First-principles data

Calculations on Ho₃CuSnS₇ (space group P6₃) with DFT (r2SCAN) yield an electron mass (in the ab plane) of 1.4 m_e and an electron mass (along c) of 0.36 m_e. With r²SCAN+rVV10, we obtain for C₁₂H₆O₄S₂ (space group P2₁/c) an electron mass (at 2° from c) of 0.82 m_e, an electron mass (along b) of 1.4 m_e and an electron mass (at 2° from the normal to the bc plane) of 29 m_e. With r²SCAN+U, we obtain for Cs4Ni3O6 (space group P-1) an electron mass (at 13° from [1−11]) of 15 m_e and an electron mass (at 20° from [011]) of 22 m_e. With r²SCAN+rVV10, we obtain for Cs₂AgNdI₆ (space group P3̄m1) an electron mass (in the ab plane) of 0.56 m_e and an electron mass (along c) of 8.9 m_e. Calculations on C7H7BrN2S (space group P-1) with r²SCAN+rVV10 yield an electron mass (at 13° from [11−1]) of 1.9 m_e, an electron mass (at 22° from the normal to the ac plane) of 4.8 m_e and an electron mass (at 27° from the normal to the bc plane) of 22 m_e. Calculations on BaPdCr2O8 (space group P-3) with DFT (r2SCAN) yield an electron mass (in the ab plane) of 4.2 m_e. With r²SCAN+rVV10, we obtain for Cs₂SnI₄ (space group I4/mmm) an electron mass (in the ab plane) of 0.14 m_e and an electron mass (along c) of 11 m_e. With r²SCAN+rVV10, we obtain for Cs₂CoPt₂Se₄ (space group Fmmm) an electron mass (along c) of 1.8 m_e, an electron mass (along b) of 2.8 m_e and an electron mass (along a) of 4.2 m_e.